Simulation summary

DFT-LDA gives wurtzite AlN co-doped with Sr (25% of cation sites) and Ti (25% of cation sites) (stress-free, one quasi-random Al24Sr12Ti12N48 cell, single domain) (remark: not checked against measurements) a piezoelectric constant e33 of 1.96 C m⁻², a piezoelectric constant e31 of -0.28 C m⁻², a piezoelectric constant e15 of -0.31 C m⁻² and a clamped-film piezoelectric coefficient e31,f of -1.36 C m⁻².
B3LYP-D4/C-PCM predicts that the first intermediate in the aqueous oxidation of the Si-H bond of Si(SiH3)(NH2)(OH)-H (a cluster model of silicon with nitrogen) by H2O2 (3 further explicit waters, etchant at 1 mol/L, multistep oxidation; at this point: adduct) has a r(Si–H_leaving) of 1.484 Å.